We ran DFT (PBEsol) on Al2BaHfO6 (space group R32) (at 4 GPa) and found that its theoretical minimum direct energy gap is 3.223 eV.
When Mg3Cd3As4 (space group P-42m) is calculated with DFT-LDA (remark: doubtful: it includes the strain energy of another functional's geometry), the heat of formation is -0.16 eV atom⁻¹.
When TiNbCo6 (space group P63/mmc) is calculated with DFT (PBE), the maximum site-projected spin moment is 0.940 Bohr magnetons.
When Ti5W3C4 (space group R3m) is calculated with PET-MAD-S 1.6 (machine-learned potential), the Hill-averaged shear modulus GH is 61.43 GPa, the VRH-averaged elastic modulus E is 167.0 GPa, the elastic stiffness c11 is 346.6 GPa, the elastic stiffness c12 is 113.5 GPa, the elastic stiffness c13 is 125.5 GPa and the elastic stiffness c33 is 356.4 GPa.